Computed values

Q: What does r²SCAN give for a 2D sheet of Sb2Te3?
A: The electron affinity is 4.23 eV.

Task: estimate the HISS result for the (100) surface of Cd3Zn2S5 [C2] (13.4 Å film).
Answer: electron affinity 4.51 eV

Q: What does optB88-vdW give for a 2D sheet of Y2CI2 [P-3m1, #164] (3-layer stack)?
A: The electron affinity is 4.87 eV.

Q: What does PBEsol give for the (100) surface of RbICl [P-1] (4.6 Å film)?
A: The electron affinity is 3.41 eV.

Task: estimate the r²SCAN+rVV10 result for the (001) surface of Ca2SiO4 [C2/c] (11.9 Å film).
Answer: electron affinity 2.28 eV

Task: estimate the HISS result for a (010)-oriented GaIn4As2Sb3 surface [Imm2, #44] (8.9-Å-thick slab).
Answer: electron affinity 4.06 eV

Q: What does optB88-vdW give for a (100)-oriented Rb5H3Cl2 surface [C2/m, #12] (12.5-Å-thick slab)?
A: The electron affinity is 0.64 eV.

Q: What does PBEsol give for a (100)-oriented SnPb3Se4 surface [I4/mmm, #139] (15.2-Å-thick slab)?
A: The electron affinity is 3.91 eV.

Q: What does r²SCAN+D3(BJ) give for the (110) surface of Sr2Ta2O7 [C2/m] (11.2 Å film)?
A: The electron affinity is 1.72 eV.

Task: estimate the LDA result for the (010) surface of Bi2O3 [Pbcn] (10.4 Å film).
Answer: electron affinity 2.83 eV

Q: What does HISS give for a (100)-oriented TlRbCsSb surface [Imm2, #44] (9.2-Å-thick slab)?
A: The electron affinity is 1.58 eV.

Q: What does LDA+U give for a sheet of UNI [P4/nmm] (1 layer)?
A: The electron affinity is 4.01 eV.

Q: What does LDA give for a (11-20)-oriented ordered Sn0.8Ge0.2Te surface [R-3m, #166] (6.6-Å-thick slab) (remark: doubtful: the cells may differ in a second way, such as a distortion that only some of them made, so their differences needn't come from the stated change)?
A: The electron affinity is 4.52 eV.

Task: estimate the HSE06+D3(BJ) result for a sheet of Hf3Ti2S4Se6 [Cm] (1 layer).
Answer: electron affinity 5.15 eV

Q: What does PBEsol+D3(BJ) give for a (010)-oriented ordered GaP0.5Sb0.5 surface [Cm, #8] (6.1-Å-thick slab)?
A: The electron affinity is 4.74 eV.

Task: estimate the r²SCAN+rVV10 result for a (100)-oriented Al2GaInP4 surface [I-42m, #121] (5.6-Å-thick slab).
Answer: electron affinity 4.21 eV

Task: estimate the HSE06 result for a (010)-oriented Na3Fr2Br5 surface [C2/m, #12] (4.7-Å-thick slab).
Answer: electron affinity 1.31 eV

Task: estimate the HISS result for the (010) surface of BiAs3Se6 [P21/m] (7.7 Å film).
Answer: electron affinity 4.57 eV

Task: estimate the r²SCAN result for a (001)-oriented HgK2Te2 surface [C2/m, #12] (8.4-Å-thick slab).
Answer: electron affinity 1.92 eV

Q: What does HISS give for a (010)-oriented CuYSrS3 surface [P2_1/m, #11] (5.8-Å-thick slab)?
A: The electron affinity is 2.95 eV.

Task: estimate the BEEF-vdW result for the (11-20) surface of MgHfAs2 [R3m] (3.8 Å film).
Answer: electron affinity 4.59 eV

Task: estimate the PBEsol result for a (11-20)-oriented Zn2HgSe2Te surface [P3m1, #156] (8.4-Å-thick slab).
Answer: electron affinity 4.23 eV

Q: What does HSE06 give for a (11-20)-oriented Sr2CN2F2 surface [P-3m1, #164] (4.0-Å-thick slab)?
A: The electron affinity is 1.20 eV.

Task: estimate the HISS result for the (001) surface of V2TiO5 [Cmcm] (9.7 Å film) (remark: doubtful: this k-mesh is coarse for a metal).
Answer: electron affinity 2.58 eV